crystal	space group	functional	result
ordered Mg₀.₅Cd₀.₅O	P3m1	AM05	atomic volume 14.3 A^3/atom
WReSe4	P-6m2	r2SCAN+rVV10	magnetic moment per atom 0.16 Bohr magnetons per atom